4H-SiC, vanadium atom occupying a silicon lattice site neighboring interstitial carbon, 4H polytype, charge 0, spin 1/2, on the quasi-cubic site of Si, about Cs symmetry, nucleus: Si with 4 C at 1.84 to 1.90 Å, 3.13 Å from the atom with the most spin, mean of 2 alike by r2SCAN on HSE06 geometries => ∫(ρ↑ − ρ↓) dV over the atom's Voronoi cell 0.004 electrons
ordered Hf0.5Zr0.5O2 (space group Pc), gallium atom occupying a hafnium lattice site neighboring a hydrogen interstitial, polar orthorhombic phase, Hf and Zr in alternate (001) planes, charge -1, spin 1/2, about C1 symmetry, nucleus: O with 1 Ga at 1.99 Å, 2 Zr at 2.17 to 2.21 Å and 1 Hf at 2.23 Å, 1.99 Å from the atom with the most spin by r2SCAN on HSE06 geometries (remark: this charge is never the stable one) => ∫(ρ↑ − ρ↓) dV over the atom's Voronoi cell 0.061 electrons